Simulation summary

Calculations on Ir4P4Te3S [R3] (+3% biaxial strain in the (0001) plane, other dimensions held) with DFT (PBEsol) yield a min. optical phonon freq. at Γ (imag. as negative) of 92.46 cm-1. Calculations on LiNa3I4 [I-42m] with r2SCAN meta-GGA yield an E_form of -1.51 eV atom⁻¹. Calculations on RhPt2Sn [P4/mmm] (-2.4% uniaxial strain along [110]) with optB88-vdW yield an average DOS within approximately ±0.2 eV of the Fermi level of 0.686 states/eV per atom and a Fermi-surface average of vF of 2.961 10⁵ m/s. Calculations on MoPt2Co [P4/mmm] with HSE06 hybrid DFT (remark: doubtful: differences from other cells or methods may come from unequal k-meshes, smearings or other settings) yield a min. optical phonon freq. at Γ (imag. as negative) of 90.27 cm-1. Calculations on Sr2ScNbO6 [Fm-3m] (on the lattice of Ba2ScNbO6) with DD-r²SCANH yield a theoretical band gap of 4.89 eV. With PET-OMAD-S (machine-learned potential), we obtain for LuScIn4S8 [C2/m] (-2% biaxial strain in the (010) plane) a strain energy of 4.047 meV per atom and a ⟨σ∥⟩ (tension positive) of -1.319 GPa. Calculations on Cs2Y2MgZnSe6 [Amm2] with r2SCAN meta-GGA yield an ε(0) of 10.6. Calculations on TlNbO4 [P2/c] with WC (remark: doubtful: it includes the strain energy of another functional's geometry) yield an E_form of -2.03 eV atom⁻¹. Calculations on Ba2Ag2Cd2S5 [C2/m] with PET-OMAD-S+D3(BJ) (machine-learned potential) yield a bulk modulus B of 52 GPa. Calculations on MnSbO2I [P21/m] with AM05+U (remark: not the ground state) yield a reciprocal of the direction-averaged inverse hole effective mass of 1.159 m₀ and a highest spin moment of any atom of 4.566 μ_B. Calculations on LaN2 [I4/mmm] with MACE-MPA-0 (machine-learned potential) (remark: doubtful: the cell is unstable against strain in DFT) yield a polycrystalline shear modulus in the Voigt-Reuss-Hill approximation of 43.52 GPa, a polycrystalline Young's modulus (Hill) of 114.7 GPa, an elastic modulus C11 of 151.8 GPa, an elastic modulus C12 of 63.45 GPa, an elastic modulus C13 of 65.66 GPa and an elastic modulus C33 of 290.6 GPa. With HSE06 hybrid DFT, we obtain for TiRhAg [C2/c] an average DOS within approximately ±0.2 eV of the Fermi level of 0.297 states/eV per atom, a polycrystalline shear modulus in the Voigt-Reuss-Hill approximation of 37.71 GPa, a polycrystalline Young's modulus (Hill) of 105.4 GPa, a ν_VRH of 0.398, an aggregate compressional wave velocity VP of 4.895 km s⁻¹ and a vt (polycrystal) of 2.016 km s⁻¹. With optB88-vdW, we obtain for RbBa2TaO5 [Immm] an E_form of -3.16 eV atom⁻¹. Calculations on In2Al5Sb7 [R3m] with r2SCAN meta-GGA yield a min. optical phonon freq. at Γ (imag. as negative) of 25.18 cm-1, a mean phonon thermal conductivity κph at a temperature of 300 K of 17.52 W/m·K, a κL (⊥ c, 300 K) of 20.80 W/m·K, a κL along the c axis at 300 K of 10.94 W/m·K and an average lattice thermal conductivity of the isotopically pure crystal at 300 K of 17.86 W/m·K. With r2SCAN meta-GGA, we obtain for AlHfPtPd [F-43m] a mean atomic volume of 16.4 Å³ per atom. With vdW-DF-cx, we obtain for VFe4Pd [F-43m] (on the lattice of NbFe4Pd) (remark: doubtful) an average DOS within approximately ±0.2 eV of the Fermi level of 1.040 states/eV per atom, a spin polarisation near the Fermi level of -20.21 % and a highest spin moment of any atom of 2.153 μ_B.